First-principles data

1. boron carbide [Cm, No. 8]: DFT-r2SCAN max. principal κL (300 K, BTE, r2SCAN) 167.76 W/m-K, lattice thermal conductivity enhancement on isotopic purification at 300 K (r2SCAN) 13.8 %
2. baddeleyite-type NbON [P21/c], temperature: 300: DFT-r2SCAN max. principal κL (300 K, BTE, r2SCAN) 19.97 W/m-K, isotopically pure average lattice thermal conductivity at 300 K (r2SCAN, BTE) 19.27 W/m-K, four-phonon scattering fraction for heat-carrying modes at 300 K from the Boltzmann transport equation with r2SCAN 2.6 %, phonon mean-free-path at a normalised accumulated thermal conductivity of 0.5 at 300 K (Peierls–Boltzmann equation, r²SCAN) 51.0 nm, κ_lat along the a axis at 300 K from the phonon Boltzmann equation in r2SCAN 18.28 W/m-K, phonon thermal conductivity along b at 300 K from r²SCAN Boltzmann transport calculations 19.97 W/m-K
3. ZnGa2GeN4 [I-42m], temperature: 300: DFT-r2SCAN max. principal κL (300 K, BTE, r2SCAN) 91.88 W/m-K, isotopically pure average lattice thermal conductivity at 300 K (r2SCAN, BTE) 98.10 W/m-K, four-phonon scattering fraction for heat-carrying modes at 300 K from the Boltzmann transport equation with r2SCAN 3.3 %, phonon mean-free-path at a normalised accumulated thermal conductivity of 0.5 at 300 K (Peierls–Boltzmann equation, r²SCAN) 354.7 nm, κ_lat along the a axis at 300 K from the phonon Boltzmann equation in r2SCAN 86.99 W/m-K, phonon thermal conductivity along b at 300 K from r²SCAN Boltzmann transport calculations 86.99 W/m-K
4. SnAl3KP4 [P63mc, No. 186], temperature: 300: r²SCAN+rVV10 max. principal κL (300 K, BTE, r2SCAN) 16.02 W/m-K, isotopically pure average lattice thermal conductivity at 300 K (r2SCAN, BTE) 11.75 W/m-K, four-phonon scattering fraction for heat-carrying modes at 300 K from the Boltzmann transport equation with r2SCAN 10.9 %, phonon mean-free-path at a normalised accumulated thermal conductivity of 0.5 at 300 K (Peierls–Boltzmann equation, r²SCAN) 31.8 nm, κ_lat along the a axis at 300 K from the phonon Boltzmann equation in r2SCAN 16.02 W/m-K, phonon thermal conductivity along b at 300 K from r²SCAN Boltzmann transport calculations 16.02 W/m-K
5. Heusler SnTiRu2 [Fm-3m, No. 225], temperature: 300: r²SCAN+rVV10 max. principal κL (300 K, BTE, r2SCAN) 21.08 W/m-K, isotopically pure average lattice thermal conductivity at 300 K (r2SCAN, BTE) 26.09 W/m-K, four-phonon scattering fraction for heat-carrying modes at 300 K from the Boltzmann transport equation with r2SCAN 4.7 %, phonon mean-free-path at a normalised accumulated thermal conductivity of 0.5 at 300 K (Peierls–Boltzmann equation, r²SCAN) 34.0 nm, κ_lat along the a axis at 300 K from the phonon Boltzmann equation in r2SCAN 21.08 W/m-K, phonon thermal conductivity along b at 300 K from r²SCAN Boltzmann transport calculations 21.08 W/m-K
6. perovskite GaLuO3: DFT-r2SCAN max. principal κL (300 K, BTE, r2SCAN) 6.46 W/m-K
7. BeSiSb2 [I-42d, No. 122], temperature: 300: r²SCAN+rVV10 max. principal κL (300 K, BTE, r2SCAN) 82.01 W/m-K, isotopically pure average lattice thermal conductivity at 300 K (r2SCAN, BTE) 89.57 W/m-K, four-phonon scattering fraction for heat-carrying modes at 300 K from the Boltzmann transport equation with r2SCAN 18.4 %, phonon mean-free-path at a normalised accumulated thermal conductivity of 0.5 at 300 K (Peierls–Boltzmann equation, r²SCAN) 308.6 nm, κ_lat along the a axis at 300 K from the phonon Boltzmann equation in r2SCAN 82.01 W/m-K, phonon thermal conductivity along b at 300 K from r²SCAN Boltzmann transport calculations 82.01 W/m-K
8. In2MgGeN4 [I-4, No. 82], temperature: 300, grain: 20: r²SCAN+rVV10 max. principal κL (300 K, BTE, r2SCAN) 46.91 W/m-K, isotopically pure average lattice thermal conductivity at 300 K (r2SCAN, BTE) 46.78 W/m-K, four-phonon scattering fraction for heat-carrying modes at 300 K from the Boltzmann transport equation with r2SCAN 3.3 %, phonon mean-free-path at a normalised accumulated thermal conductivity of 0.5 at 300 K (Peierls–Boltzmann equation, r²SCAN) 305.4 nm, κ_lat along the a axis at 300 K from the phonon Boltzmann equation in r2SCAN 46.91 W/m-K, phonon thermal conductivity along b at 300 K from r²SCAN Boltzmann transport calculations 46.91 W/m-K
9. CuSi2O5 [Pnma, No. 62], temperature: 300: DFT-r2SCAN (remark: without scattering by spins) max. principal κL (300 K, BTE, r2SCAN) 13.37 W/m-K, isotopically pure average lattice thermal conductivity at 300 K (r2SCAN, BTE) 6.70 W/m-K, κ_lat along the a axis at 300 K from the phonon Boltzmann equation in r2SCAN 1.99 W/m-K, phonon thermal conductivity along b at 300 K from r²SCAN Boltzmann transport calculations 13.37 W/m-K, phonon thermal conductivity along the c axis at 300 K from r2SCAN Boltzmann transport calculations 4.42 W/m-K
10. BeZn3Se4 [P-4m2, No. 115], temperature: 300: DFT-r2SCAN max. principal κL (300 K, BTE, r2SCAN) 13.58 W/m-K, isotopically pure average lattice thermal conductivity at 300 K (r2SCAN, BTE) 12.55 W/m-K, four-phonon scattering fraction for heat-carrying modes at 300 K from the Boltzmann transport equation with r2SCAN 11.7 %, phonon mean-free-path at a normalised accumulated thermal conductivity of 0.5 at 300 K (Peierls–Boltzmann equation, r²SCAN) 146.2 nm, κ_lat along the a axis at 300 K from the phonon Boltzmann equation in r2SCAN 13.58 W/m-K, phonon thermal conductivity along b at 300 K from r²SCAN Boltzmann transport calculations 13.58 W/m-K
11. Na3HTe [P63/mmc]: DFT-r2SCAN max. principal κL (300 K, BTE, r2SCAN) 1.66 W/m-K
12. ordered Ga0.125Al0.875N [Cm, No. 8]: DFT-r2SCAN max. principal κL (300 K, BTE, r2SCAN) 147.12 W/m-K
13. ZrPtGe [F-43m], temperature: 300: DFT-r2SCAN max. principal κL (300 K, BTE, r2SCAN) 14.34 W/m-K, isotopically pure average lattice thermal conductivity at 300 K (r2SCAN, BTE) 15.05 W/m-K, four-phonon scattering fraction for heat-carrying modes at 300 K from the Boltzmann transport equation with r2SCAN 3.4 %, phonon mean-free-path at a normalised accumulated thermal conductivity of 0.5 at 300 K (Peierls–Boltzmann equation, r²SCAN) 62.7 nm, κ_lat along the a axis at 300 K from the phonon Boltzmann equation in r2SCAN 14.34 W/m-K, phonon thermal conductivity along b at 300 K from r²SCAN Boltzmann transport calculations 14.34 W/m-K
14. molybdenum ditelluride [P63/mmc, No. 194]: r²SCAN+rVV10 max. principal κL (300 K, BTE, r2SCAN) 26.17 W/m-K
15. zinc-blende BeS [F-43m]: DFT-r2SCAN max. principal κL (300 K, BTE, r2SCAN) 149.82 W/m-K
16. NaAlSb4 [Pnma], temperature: 300: r²SCAN+rVV10 max. principal κL (300 K, BTE, r2SCAN) 1.62 W/m-K, isotopically pure average lattice thermal conductivity at 300 K (r2SCAN, BTE) 0.87 W/m-K, four-phonon scattering fraction for heat-carrying modes at 300 K from the Boltzmann transport equation with r2SCAN 19.2 %, phonon mean-free-path at a normalised accumulated thermal conductivity of 0.5 at 300 K (Peierls–Boltzmann equation, r²SCAN) 9.0 nm, κ_lat along the a axis at 300 K from the phonon Boltzmann equation in r2SCAN 0.49 W/m-K, phonon thermal conductivity along b at 300 K from r²SCAN Boltzmann transport calculations 1.62 W/m-K